compound	symmetry	system	method	∫(ρ↑ − ρ↓) dV over the atom's Voronoi cell [electrons]
monoclinic hafnium(IV) oxide	P21/c	point defect N_O, charge +2, spin 1/2, on the O site with 3 Hf at a mean 2.08 Å, about C1 symmetry, nucleus: Hf with 7 O at 2.03 to 2.26 Å, 3.09 Å from the atom with the most spin	r2SCAN on HSE06 geometries	0.011
4H-carborundum	-	point defect Zn_Si, 4H polytype, charge -1, spin 1/2, on the hexagonal site of Si, about Cs symmetry, nucleus: Si with 4 C at 1.85 to 1.89 Å, 1.85 Å from the atom with the most spin	r2SCAN on HSE06 geometries	0.001
diamond cubic Si	Fd-3m	interstitial Ru, charge +1, spin 1/2, about D2d symmetry, nucleus: Si with 4 Si at 2.36 Å, 6.11 Å from the atom with the most spin, mean of 8 alike	PBEsol on HSE06 geometries	0.006
beta-trisilicon tetranitride	P63/m	V_Si–O_i center, charge +3, spin 1/2, about C1 symmetry, nucleus: Si with 4 N at 1.71 to 1.77 Å, 2.68 Å from the atom with the most spin	DD-PBE0 on HSE06 geometries	0.018
α-quartz SiO2	P3221	C on Si's site next to F on O's site, charge 0, spin 1/2, about C1 symmetry, nucleus: Si with 4 O at 1.61 to 1.64 Å, 2.66 Å from the atom with the most spin	DD-PBE0 on HSE06 geometries	0.003